First-principles data

Task: estimate the AFQMC result for TePI (P3m1, trigonal).
Answer: cohesive energy 2.332 eV per atom

Task: estimate the AFQMC result for carbon dioxide (C2/c, monoclinic).
Answer: cohesive energy 5.674 eV per atom

Q: What does AFQMC give for lithium hydrogen sulfide (Ama2, orthorhombic)?
A: The cohesive energy is 3.243 eV per atom.

Task: estimate the AFQMC result for magnesium peroxide (Cmcm, orthorhombic).
Answer: cohesive energy 4.012 eV per atom
In the lab, MgO2 (Pa-3) shows a cohesive energy of 303.6 kcal/mol (single crystal, atomization enthalpy at 298.15 K).

Task: estimate the AFQMC result for ZnCN2 (R-3m).
Answer: cohesive energy 4.711 eV per atom

Task: estimate the AFQMC result for ordered In0.25Al0.75P0.5Sb0.25As0.25 (Cm, monoclinic).
Answer: cohesive energy 3.733 eV per atom

Task: estimate the AFQMC result for SrB2SiO6 (R-3, rhombohedral).
Answer: cohesive energy 6.439 eV per atom

Task: estimate the AFQMC result for CsRbTe (F-43m, cubic).
Answer: cohesive energy 2.509 eV per atom